Simulation summary

reduced-density amorphous InGaZnO<sub>4</sub> (ρ = 5.53 g cm⁻³), O atom (of a hydroxyl; neighbours Zn at 1.96 Å (which has 5 O), In at 2.12 Å (4 O); H at 0.967 Å; 0.97 Å from the defect) at interstitial H (charge -1; as a hydroxyl; nearest metals Zn at 2.4 Å, Ga at 2.5 Å, In at 2.5 Å, In at 2.8 Å and Ga at 3.2 Å)
functional: r2SCAN
remark: such values missed their lab check; a learned potential made the glass; metals trap two of the electrons, and in HSE06 such forms are almost never as stable as charge +1; includes a lasting rearrangement of the glass
¹⁷O NMR quadrupolar coupling parameter C_Q: -6.27 MHz
η (EFG): 0.71